Calculated properties

Q: What does WC give for monoclinic HfTaZr$_{2}$Ti$_{4}$Si$_{8}$ (No. 8)?
A: The density of states within about 0.4 eV of the Fermi level is 0.373 states/eV per atom.